According to ωB97M-V/SMD//B3LYP-D4, the reaction SiH(SiH3)(OH)-SiH3 + NH2O⁻ (Si-Si cleavage, aqueous, Si cluster model) (3 additional explicit H₂O, etchant at 1 mol L⁻¹, associative reaction path) (remark: this method missed its lab check) has an electronic energy of the product complex relative to the separated reactants of -163.8 kJ/mol. According to ωB97M-V/SMD//B3LYP-D4, the Si-N cleavage reaction in silicon nitride wet etching by aqueous HF2⁻ (model cluster Si(NH2)2(OH)-NHSiH3) (6 additional explicit H₂O, etchant at 1 mol L⁻¹, associative reaction path) (remark: this method missed its lab check) has an electronic energy of the product complex relative to the separated reactants of -133.7 kJ/mol. According to ωB97M-V/SMD//B3LYP-D4, the aqueous cleavage of the Si-N bond of Si(OH)3-NHSiH3 (a cluster model of silicon nitride) by OH⁻ (4 further explicit waters, etchant at 1 mol/L, associative path) (remark: this method missed its lab check) has an electronic energy of the product complex relative to the separated reactants of -108.5 kJ/mol. According to ωB97M-V/SMD//B3LYP-D4, the aqueous cleavage of the Al-O bond of Al(OH)F(H2O)-OAl(OH)2(H2O) (a cluster model of Al2O3) by HF2⁻ (3 further explicit waters, etchant at 1 mol/L, a path on which the metal first binds the new group) (remark: this method missed its lab check; includes the metal's uptake of water; the metal may hold too few waters; forms with a further bridge, which can be much lower, were left out) has an electronic energy of the product complex relative to the separated reactants of -170.2 kJ/mol. According to ωB97M-V/SMD//B3LYP-D4, the aqueous cleavage of the Si-Si bond of SiH(OH)-SiH2 in the ring SiH(OH)(SiH2)5 (a cluster model of amorphous silicon) by HF (3 additional explicit H₂O, etchant at 1 mol L⁻¹, associative reaction path) (remark: this method missed its lab check) has an electronic energy of the product complex relative to the separated reactants of -139.8 kJ/mol. At the ωB97M-V/SMD//B3LYP-D4 level, the aqueous cleavage of the Si-Si bond of SiHF2-SiH3 (a cluster model of silicon) by water (helped by NH3) (3 further explicit waters, etchant at 1 mol/L, associative path) (remark: this method missed its lab check) shows an electronic energy of the product complex relative to the separated reactants of -205.4 kJ/mol. According to ωB97M-V/SMD//B3LYP-D4, Si-Si bond cleavage by aqueous HF in the SiF3-Si(SiH3)2GeH3 cluster model of SiGe (3 additional explicit H₂O, etchant at 1 mol L⁻¹, associative reaction path) (remark: this method missed its lab check) has an electronic energy of the product complex relative to the separated reactants of -155.9 kJ/mol. At the ωB97M-V/SMD//B3LYP-D4 level, the oxidation of the Si-H bond in the SiGe cluster model SiH(GeH3)(OH)-H by aqueous peracetic acid (3 more waters included explicitly, 1 mol dm⁻³ etchant, oxidation proceeds stepwise) (remark: this method missed its lab check) shows an electronic energy of the product complex relative to the separated reactants of -496.5 kJ/mol.